Calculated properties

compound & method & remark & harmonic free energy of adsorption at 10 Pa (200 °C) [eV] & harmonic free energy of adsorption at 10 Pa (300 °C) [eV] & harmonic free energy of adsorption at 10 Pa (400 °C) [eV] \\
\hline
AlCl adsorbed on Ru(0001) & optB88-vdW//rev-vdW-DF2 & the same calculation in rev-vdW-DF2 missed its lab check on binding energies & -1.84 & -1.61 & -1.39 \\
cyclo[C(CH2CH3)(SiI3)CHCHCHCH] adsorbed on Ni/Si-terminated NiSi(111) & r²SCAN+rVV10//rev-vdW-DF2 & the same calculation in rev-vdW-DF2 missed its lab check on binding energies & -0.47 & -0.12 & 0.23 \\